DFT results

formula; symmetry; case; theory; result
Ba3Ru4Ga4; I-42m; neutral native gallium interstitial, 33-atom cell; DFT-HSE06; computed HOMO-LUMO gap 0.000 eV
ordered SnSi2.5Ge1.5C2; Cm; substitutional phosphorus on the germanium site (next to 4 Si), 11.1% P; DFT-PBEsol; "cell parameter a 11.84 Å; unit cell dimension b 3.402 Å; lattice constant c 10.88 Å; average distance from the dopant site to its 4 nearest neighbors 2.309 Å; volume change per atom -0.948 %"